Task: estimate the DD-PBE0 on HSE06 geometries result for Hf-site In complexed with Hf-site Ti in m-HfO$_{2}$ (0 charge state, S = 1/2, symmetry close to C1) (remark: a lower, rearranged state exists).
Answer: total spin population on the Hf atoms -0.01 electrons, total spin population on the In atoms 0.00 electrons, total spin population on the O atoms 1.05 electrons and total spin population on the Ti atoms -0.03 electrons